Simulation summary

Crystal  Case  Functional  Remark  Complex binding energy (energy released on pairing) for (N_O–Ta_Hf)[+5] formed from N_O[+4] + Ta_Hf[+1] [eV]
monoclinic HfO2  Ta_Hf-N_O complex  PBE0  the host may rearrange around N_O–Ta_Hf(+5)  -1.04